Calculated properties

compound & space group & case & theory & remark & harmonic mean of the directional hole effective masses [mₑ] \\
\hline
CdZnW2O8 & P2 & ε_biax = +0.8% in the (100) plane & DFT-PBEsol & doubtful & 1.065 \\
MgZn3O4 & P3m1 & +1.6% uniaxial strain along [1-100], other dimensions held & WC & - & 0.659 \\